{"compound": "SiO2 on Si(001) under 1.5% biaxial compression", "system": "Si atom (bonded to 4 Si at 2.31 to 2.34 Å; 4.4 Å from the defect's centre; 7.7 Å into the Si from the interface) at interstitial H (charge -1; 9.0 Å into the Si from the interface) in a stack", "method": "PBEsol ΔSCF on HSE06 geometries", "remark": "atoms' shifts narrowly missed their lab check; one small model of the interface; the frozen core made Si's shifts 12% too large in test molecules", "ΔBE (Si 2p, same atom, with defect minus without) [eV]": -0.27, "Si 2p binding-energy shift excluding final-state screening, vs. the same atom with no defect [eV]": -0.27, "final-state relaxation contribution to the Si 2p BE shift vs. the same atom with no defect [eV]": 0.00}
{"compound": "diamond cubic elemental silicon", "space_group": "Fd-3m, cubic", "system": "nearest-neighbor Li_i–B_Si pair, charge 0, atom: Si with 1 B at 2.13 Å, 3 Si at 2.37 to 2.44 Å and 1 Li at 2.55 Å, 2.1 Å from the defect", "method": "PBEsol ΔSCF on r2SCAN geometries", "remark": "such values missed their lab check; one k-point can split like atoms by about 0.3 eV; the frozen core may make Si's shifts 10 to 20% too large", "ΔEB(Si 2p) relative to the perfect crystal [eV]": 0.12}